First-principles data

r2SCAN+rVV10 run on initially bare ZrN(100), after adsorbing 14.3 F per nm², 0.84 nm² cell (remark: a rebuilt layer, which a real surface needn't reach; the slab may be too thin) finished: mean Bader charge (added F bonded to 2 Zr) = -0.73 e, mean F-Zr bond length (added F bonded to 2 Zr) = 2.115 Å
r2SCAN+rVV10 run on initially bare 4H-SiC(11-20), after adsorbing 14.9 F per nm², 1.07 nm² cell (remark: a rebuilt layer, which a real surface needn't reach) finished: mean Bader charge (added F bonded to 1 Si) = -0.86 e, mean F-Si bond length (added F bonded to 1 Si) = 1.581 Å
r2SCAN+rVV10 run on S/Ru(10-10) with 13.1 S atoms nm⁻² adsorbed on the originally clean surface, periodic surface cell, 0.92 nm² in area (remark: a rebuilt layer, which a real surface needn't reach; r2SCAN+rVV10's magnetism here may be an artefact) finished: mean Bader charge (added S bonded to 3 Ru) = -0.39 e, mean S-Ru bond length (added S bonded to 3 Ru) = 2.304 Å